Calculated properties

Calculations on Hf₀.₅Zr₀.₅O₂ in the tetragonal P42/nmc structure with Ca replacing 6.25% of the cations, charge-balanced by vacancies on 3.12% of the O sites (zero pressure, one Hf₁₅Zr₁₅Ca₂O₆₂ SQS) with DFT-LDA (remark: the same calculation in r2SCAN+rVV10 missed its lab check; the tetragonal cell is distorted, and is tetragonal only on average) yield a ΔE vs. Pca2_1 of -29.4 meV per formula unit.
With r2SCAN meta-GGA, we obtain for antipolar orthorhombic (Pbca) HfO2 with Si on 6.25% of the cation sites and uncompensated vacancies on 3.12% of the O sites (stress-free, one quasi-random Hf30Si2O62 cell) (remark: not checked against measurements) a ΔE vs. Pca2_1 of 5.0 meV per formula unit.
Calculations on Hf₀.₅Zr₀.₅O₂:Gd,F (Pbcn, Gd cation fraction 3.12%, F anion fraction 1.56%) (zero pressure, one Zr₁₆Hf₁₅GdO₆₃F SQS) with r2SCAN meta-GGA (remark: not checked against measurements) yield a ΔE vs. Pca2_1 of 52.1 meV per formula unit.
Calculations on lanthanum and tantalum co-doped tetragonal-phase HfO₂ (P42/nmc), at 3.12% and 3.12% of cation sites, respectively (zero pressure, one Hf₃₀LaTaO₆₄ SQS) with r2SCAN+rVV10 (remark: this method missed its lab check; the tetragonal cell is distorted, and is tetragonal only on average) yield a ΔE vs. Pca2_1 of 67.0 meV per formula unit.